DFT results

Crystal & Case & Theory & Remark & W 4f7/2 core-level binding energy (CLBE, Fermi-level reference, aligned to one measured peak) [eV] & E$_{B}$(W 4f7/2) − E$_{B}$(substrate W 4f7/2) [eV] \\
\hline
pristine tungsten (110) substrate & surface W atom (bonded to 10 W, and to O of the adsorbate; 0.1 Å above the adsorbate-free surface's top heavy atom) beside intact adsorbed H2O, coverage 0.88 per nm² & PBEsol ΔSCF on r2SCAN+rVV10 geometries & its lab check passed, but had no case like this & 31.40 & 0.01 \\